CaPbHf2O6 (space group Pmm2) by SevenNet-l3i5 (machine-learned potential) => ΔH_f -2.9 eV atom⁻¹
La2ScYO6 (space group P21/c) by r2SCAN => ΔH_f -3.8 eV atom⁻¹
TiRu2Al (space group P4/mmm) by r2SCAN (remark: doubtful: it includes the strain energy of another functional's geometry) => ΔH_f -0.8 eV atom⁻¹
PdNi3Ge2Si2 (space group Pm) by TPSS (remark: doubtful: it includes the strain energy of another functional's geometry) => ΔH_f -0.4 eV atom⁻¹
AgSnN (space group P63mc) by PET-OMat-S (machine-learned potential) => ΔH_f 0.4 eV atom⁻¹
Mn6ZnGeC2 (space group P4/mmm) by PW91 (remark: doubtful: it includes the strain energy of another functional's geometry) => ΔH_f -0.1 eV atom⁻¹
CaCuCrF6 (space group P-31c) by PBE+U => ΔH_f -3.0 eV atom⁻¹
SiO2 (space group Pccn) by PBE (remark: doubtful: it includes the strain energy of another functional's geometry) => ΔH_f -2.8 eV atom⁻¹ [measured: SiO2 (phase not stated): formation enthalpy = -910.7 kJ/mol, or -3.146 eV/atom (298 K)]
ZrHfSi4 (space group C2/m) by SevenNet-0 (machine-learned potential) => ΔH_f -0.6 eV atom⁻¹
Li3Ag3Cl5Br (space group P3m1) by SevenNet-l3i5 (machine-learned potential) => ΔH_f -1.1 eV atom⁻¹
Lu2PdGa8 (space group P4/mmm) by PBE => ΔH_f -0.5 eV atom⁻¹
In5AlSb6 (space group P-4m2) by WC (remark: doubtful: it includes the strain energy of another functional's geometry) => ΔH_f -0.1 eV atom⁻¹